Computed values

single In atom on free-standing ML 1H-WSe2 with one empty Se column, at the relaxed adatom position by r2SCAN+rVV10 -> net atomic charge of In from Bader analysis 0.48 e, Hirshfeld-partitioned spin magnetization on In 0.02 Bohr magnetons, net spin moment 1 Bohr magnetons, shortest In–W interatomic distance 3.29 angstrom
bixbyite In2O3 in Ia-3, Mg on In's site, charge -1, on the In site with 6 O at 2.18 Å, atom: In with 6 O at 2.14 to 2.23 Å, 3.3 Å from the defect by DFT (r2SCAN) -> ground-state Bader charge of In 1.92 e, Bader charge difference Δq of In (defective minus pristine crystal) -0.01 e
InGaZnO4 in P2/m, vanadium (V, which isn't a vacancy) on Ga's site, Ga and Zn ordered in rows, charge +2 by DFT (r2SCAN) -> net Bader charge of one indium atom located 3.6 Å from the centre of the defect 1.95 e, net Bader charge of one oxygen atom located 3.9 Å from the centre of the defect -1.29 e
lone In atom on a substrate-free pristine 1T-SnS2 single layer, at the relaxed adatom position by r2SCAN+rVV10 -> net atomic charge of In from Bader analysis 0.69 e, shortest In–S interatomic distance 2.90 angstrom